DFT results

Formula, Symmetry, System, Theory, Remark, Result
TiMoSiGe, Pmm2, "Bi substituting for Ge, 1 in 8", HSEsol, -, electronic DOS in a window of about ±0.4 eV centered on the Fermi energy 0.428 states/eV per atom
V3Te2, I4/mmm, "neutral V vacancy (9-fold site), 25-atom cell", HSE06+D3(BJ), -, electronic DOS in a window of about ±0.4 eV centered on the Fermi energy 0.513 states/eV per atom
Ta₂TiPt₂Se₁₀, P1, "neutral interstitial Se (Seᵢ), 30-site supercell", HSE06+D3(BJ), -, electronic DOS in a window of about ±0.4 eV centered on the Fermi energy 0.231 states/eV per atom
ScPdGa₄, P2₁/m, "Pb substitutional on Ga (Pb_Ga) (10-fold site), 1 out of 16", PBEsol, -, electronic DOS in a window of about ±0.4 eV centered on the Fermi energy 0.336 states/eV per atom
CuCoGaO4, Imma, "Rh substituting for Co, 1 in 4", LDA, not the ground state; doubtful, electronic DOS in a window of about ±0.4 eV centered on the Fermi energy 0.708 states/eV per atom; spin polarisation in the vicinity of the Fermi level -18.37 %; total magnetization of the cell 9.299 Bohr magnetons; largest local spin magnetic moment μ_spin 2.636 Bohr magnetons
Sn₂Si₅C, Pm, -, optB88-vdW, -, electronic DOS in a window of about ±0.4 eV centered on the Fermi energy 0.223 states/eV per atom
Mn2Fe2Ni3, R3m, -, r2SCAN, -, electronic DOS in a window of about ±0.4 eV centered on the Fermi energy 0.759 states/eV per atom; spin polarisation in the vicinity of the Fermi level -54.15 %; largest local spin magnetic moment μ_spin 3.575 Bohr magnetons
D0c Pt₃Al, -, "Cu substitutional on Al (Cu_Al), 1 out of 8", PBEsol, -, electronic DOS in a window of about ±0.4 eV centered on the Fermi energy 0.647 states/eV per atom
damiaoite (PtIn₂), -, -, HSEsol, -, electronic DOS in a window of about ±0.4 eV centered on the Fermi energy 0.324 states/eV per atom
NiAl₂B₂, P4/mbm, -, PBEsol, -, electronic DOS in a window of about ±0.4 eV centered on the Fermi energy 0.293 states/eV per atom
In₅As₂Sb₃, C2/m, "neutral Sb antisite on the In site (Sb_In) (site 3 of 3), 30-site supercell", r2SCAN, -, electronic DOS in a window of about ±0.4 eV centered on the Fermi energy 0.474 states/eV per atom
Zr₄RuOs₃Fe₄Sn₄, P4̄3m, -, PBEsol, -, "electronic DOS in a window of about ±0.4 eV centered on the Fermi energy 0.366 states/eV per atom; energy of mixing ΔE_mix (reference states: ZrRuFeSn and ZrOsFeSn, both in space group P4̄3m) -0.724 meV per atom"
WMo₃P₆As₂, Cm, "Se substitutional on P (Se_P) (site 2 of 6), 1 out of 18", r2SCAN, -, electronic DOS in a window of about ±0.4 eV centered on the Fermi energy 0.175 states/eV per atom
MgScAu₄Al₂, R3̄m, "neutral Al antisite on the Au site (Al_Au) (next to 4 Al, 6 Au, 3 Mg and 1 Sc), 32-site supercell", PBEsol, -, electronic DOS in a window of about ±0.4 eV centered on the Fermi energy 0.369 states/eV per atom
Zr₂Ti₅N₇, R3̄m, -, PBEsol, -, electronic DOS in a window of about ±0.4 eV centered on the Fermi energy 0.388 states/eV per atom
Nb₄IrPd₃Si₄, Pm, "neutral vacancy on the Si sublattice (V_Si) (site 4 of 4), 24-site supercell", HSE06, -, electronic DOS in a window of about ±0.4 eV centered on the Fermi energy 0.375 states/eV per atom